* monolayer of MoS2, then modified (S replaced by 2 O: 2.9 per nm²), recoil ejection of SO2 from the surface, kick along the outward normal to the group SO2 as a whole with ligands that it shared with its neighbours, which has 1 S-O and 1 O-Mo bonds to the surface and whose S lies 0.87 Å below the highest atom, 1.40 nm² cell at 0 K, one trajectory after a recoil of 2.577 eV: r2SCAN molecular dynamics (remark: may be off, as the trajectory didn't conserve energy well) maximum restoring force on SO2 1.88 eV/Å, SO2 displacement along the outward normal at peak force 0.590 Å, θ of ejected SO2 (from the normal, on clearing the surface) 48 °, translational kinetic energy of SO2 parallel to the surface at the moment of escape 0.44 eV, internal kinetic energy of SO2 at the moment of escape 0.35 eV, slab kinetic energy as SO2 clears the surface 0.96 eV